DFT results

Q: What does r2SCAN give for the (11-20) surface of ordered Mg1.5Zn1.5La (R3m, rhombohedral) (12.5 Å film)?
A: The computed band gap is 0.00 eV.

Task: estimate the LDA result for ordered HgS0.4Te0.6 (I-4m2, tetragonal).
Answer: computed band gap 0.00 eV

Task: estimate the HSE12s result for the (100) surface of NbTa2TiC4 (I-4m2, tetragonal) (8.8 Å film).
Answer: computed band gap 0.00 eV

Task: estimate the HISS result for the (11-20) surface of IrMnLiO6 (P312, trigonal) (5.0 Å film).
Answer: computed band gap 2.62 eV

Task: estimate the r2SCAN result for the (10-10) surface of AlAg2Ba (P63/mmc, hexagonal) (7.9 Å film).
Answer: computed band gap 0.00 eV

Task: estimate the HSE06 result for β-Si3N4 (P63/m).
Answer: computed band gap 5.81 eV
Experiment gives Si3N4 (amorphous) a band gap of 5.0 eV (298 K).

Task: estimate the HSE06 result for Li2SiSe2S (Cmc21, orthorhombic).
Answer: computed band gap 3.36 eV

Q: What does MVS give for the (100) surface of Ga2MoNb2 (P4/mbm, tetragonal) (10.1 Å film)?
A: The computed band gap is 0.00 eV.

Q: What does HLE17 give for a freestanding sheet of AlCoCl6 (C2, monoclinic) (1 layer)?
A: The computed band gap is 1.92 eV.

Task: estimate the HSE06 result for the (10-10) surface of ZnTi3N (P63/mmc, hexagonal) (19.6 Å film).
Answer: computed band gap 0.00 eV

Q: What does HSE06 give for Ge (C2/m)?
A: The computed band gap is 0.00 eV.

Task: estimate the r2SCAN result for Pt9Pd3Nb4 (Cm, monoclinic).
Answer: computed band gap 0.00 eV